NaCl-type gallium(II) telluride by DFT (LDA) => density of states at the Fermi level 0.375 states/eV per atom, average Fermi velocity 12.10 10⁵ m/s
niobium molybdenum selenide (NbMoSe4) [P-6m2], at a pressure of 6 GPa by DFT (LDA) => density of states at the Fermi level 0.449 states/eV per atom
ruthenium tungsten oxide (RuWO5) [Amm2] by DFT (r2SCAN) => density of states at the Fermi level 0.227 states/eV per atom
CdIn2GeO4 [P-3m1], on the lattice of CdIn2SnO4 by PBE+D3(BJ) => density of states at the Fermi level 0.259 states/eV per atom
Ti6BSi2 [P-62m], sheared by +4.5% between the [1-100] and [0001] axes by DFT (r2SCAN) => density of states at the Fermi level 0.534 states/eV per atom, energy relative to the unstrained structure 11.74 meV/atom, stress in shear 5.729 GPa
strontium ruthenium lead oxide (Sr2RuPbO6) [I4/m] by LAK => density of states at the Fermi level 0.189 states/eV per atom, spin polarization ratio near the Fermi energy 17.00 %, largest local magnetic moment (spin contribution) 1.942 Bohr magnetons
Heusler MgNi2In, -0.75% (001) biaxial strain by AM05 => density of states at the Fermi level 0.570 states/eV per atom, average Fermi velocity 6.094 10⁵ m/s, energy relative to the unstrained structure 0.349 meV/atom, average of the two in-plane principal stresses (tension taken as positive) -0.533 GPa
AuAgHg2 [Pmm2], -2.25% biaxial strain in the (001) plane by DFT (r2SCAN) => density of states at the Fermi level 0.312 states/eV per atom
NbSiC2 [P6_3mc], at a pressure of 16 GPa by DFT (r2SCAN) => density of states at the Fermi level 0.369 states/eV per atom
ReWS2Se2 [P-6m2] by PBE+D3(BJ) => density of states at the Fermi level 0.407 states/eV per atom
BiInSb2Te6 [R3m], at a pressure of 0.5 GPa by DFT (r2SCAN) => density of states at the Fermi level 0.013 states/eV per atom
WReO6 [P4/mmm] by DFT-PBE => density of states at the Fermi level 0.161 states/eV per atom, shear modulus (VRH average) 127.2 GPa, E_Hill 323.8 GPa, single-crystal elastic constant C11 621.6 GPa, single-crystal elastic constant C12 46.90 GPa, single-crystal elastic constant C13 46.84 GPa
SrZrSi2 [Amm2] by DFT-PBEsol => density of states at the Fermi level 0.517 states/eV per atom, average Fermi velocity 3.987 10⁵ m/s
rock-salt ZrN [Fm-3m] by DFT-PBEsol => density of states at the Fermi level 0.327 states/eV per atom, average Fermi velocity 10.42 10⁵ m/s
bismuth niobium selenide (BiNbSe4) [Cmmm] by DFT (r2SCAN) => density of states at the Fermi level 0.202 states/eV per atom
aluminium by TPSS => density of states at the Fermi level 0.411 states/eV per atom, average Fermi velocity 14.14 10⁵ m/s, shear modulus (VRH average) 34.66 GPa, E_Hill 91.80 GPa, single-crystal elastic constant C11 125.5 GPa, single-crystal elastic constant C12 67.81 GPa; vs measured: shear modulus = 26 GPa (fcc), Young's modulus = 70 GPa (bulk), C11 = 107.3 GPa (fcc, single crystal, 298 K), C12 = 61.3 GPa (cubic, single crystal, 298 K)
Ti3Sn intermetallic [Pm-3m] by DFT (r2SCAN) => density of states at the Fermi level 0.929 states/eV per atom, average Fermi velocity 2.105 10⁵ m/s
yttrium cadmium silicide (YCd2Si2) [P-3m1] by DFT-PBEsol => density of states at the Fermi level 0.351 states/eV per atom
nickel monosulfide [Fm-3m], +1% (001) biaxial strain by DFT (r2SCAN) => density of states at the Fermi level 0.634 states/eV per atom, average Fermi velocity 7.056 10⁵ m/s, energy relative to the unstrained structure 2.264 meV/atom, average of the two in-plane principal stresses (tension taken as positive) 3.002 GPa
TiTa intermetallic [Cmmm] by LDA+SOC => density of states at the Fermi level 1.699 states/eV per atom, average Fermi velocity 3.587 10⁵ m/s
Y6AlC2Pb [P4/mmm], -3% (001) biaxial strain by DFT-PBE => density of states at the Fermi level 0.299 states/eV per atom
Ta2MoGa [Fm-3m], on the lattice of Ta2MoLi by DFT (LDA) => density of states at the Fermi level 1.271 states/eV per atom, average Fermi velocity 2.945 10⁵ m/s
strontium calcium cadmium antimonide (SrCaCd4Sb4) [P-3m1], +1% (0001) biaxial strain by DFT-PBEsol => density of states at the Fermi level 0.024 states/eV per atom, energy relative to the unstrained structure 1.424 meV/atom, average of the two in-plane principal stresses (tension taken as positive) 0.874 GPa
WC-type molybdenum mononitride [P-6m2] by DFT-PBEsol => density of states at the Fermi level 0.542 states/eV per atom, average Fermi velocity 6.370 10⁵ m/s
epsilon-FeSi-type nickel monosilicide by LAK => density of states at the Fermi level 0.308 states/eV per atom
copper bismuth oxide (CuBiO2) [P4mm] by PBE+D3(BJ) => density of states at the Fermi level 0.190 states/eV per atom, average Fermi velocity 5.191 10⁵ m/s, shear modulus (VRH average) 21.63 GPa, E_Hill 58.77 GPa, single-crystal elastic constant C11 137.7 GPa, single-crystal elastic constant C12 95.58 GPa
WTiN2 [P3m1], on the lattice of WMoN2 by LAK => density of states at the Fermi level 0.491 states/eV per atom
tungsten trisulphide [Pm-3m] by PW91 => density of states at the Fermi level 0.642 states/eV per atom
rock-salt silver monofluoride by DFT-PBEsol => density of states at the Fermi level 0.294 states/eV per atom, average Fermi velocity 1.574 10⁵ m/s
Mg6LaAg intermetallic [Amm2], at a pressure of 1.5 GPa by DFT-PBE (remark: doubtful) => density of states at the Fermi level 0.390 states/eV per atom
VNiCu intermetallic [Imm2], -1.5% uniaxial strain parallel to [001] by DFT (LDA) (remark: doubtful: the k-mesh, or the interpolation on it, may be too coarse) => density of states at the Fermi level 0.669 states/eV per atom
MgPb intermetallic [R-3m] by DFT-PBE => density of states at the Fermi level 0.315 states/eV per atom, shear modulus (VRH average) 13.76 GPa, E_Hill 36.76 GPa, single-crystal elastic constant C11 56.49 GPa, single-crystal elastic constant C12 27.59 GPa, single-crystal elastic constant C13 28.01 GPa